compound & space group & functional & result \\
\hline
IrZnLi$_4$O$_6$ & C2 & r2SCAN meta-GGA & site magnetic moment (max.) 1.13 Bohr magnetons; μ_0M_s 0.00 T; energy gain of the FM state over the most stable alternative spin configuration -49.9 meV per magnetic atom \\
Sc4Os2TlGa & I4/mmm & r2SCAN meta-GGA & magnetic moment per atom 0.00 μ_B/atom \\
Sr2Pd3O4Cl2 & I4/mmm & r2SCAN meta-GGA & magnetic moment per atom 0.03 μ_B/atom \\
Ti$_2$HfB$_6$ & P6/mmm & DFT (PBEsol) & thermal pressure coefficient at 300 K (PBEsol) 3.73 MPa/K \\
InNiMn & P6$_3$/mmc & r2SCAN meta-GGA & formation energy -0.14 eV atom⁻¹ \\
Cr$_2$S$_2$Cl & Pnma & r2SCAN meta-GGA & site magnetic moment (max.) 3.38 Bohr magnetons; μ_0M_s 0.86 T; abs((N_↑ − N_↓)/(N_↑ + N_↓)) at E$_F$ 100 %; energy gain of the FM state over the most stable alternative spin configuration 4 meV per magnetic atom \\
ScAgCs$_2$I$_6$ & Fm$\bar{3}$m & r²SCAN+rVV10 & atomic volume 40.3 A^3/atom \\
Hg$_3$Cs$_2$Te$_4$ & Ibam & DFT (PBE) & ρ$_{calc}$ 6.19 g cm⁻³; decomposition energy (negative if stable) -53 meV/atom; cohesive energy 1.82 eV atom⁻¹ \\